Simulation summary

crystal	symmetry	case	method	product of resistivity and electron mean free path in the ab plane [10⁻¹⁶ Ω m²]	(ρλ)_c [10⁻¹⁶ Ω m²]
SnCoCuAu	P3m1	5 GPa	DFT-r2SCAN	12.43	18.44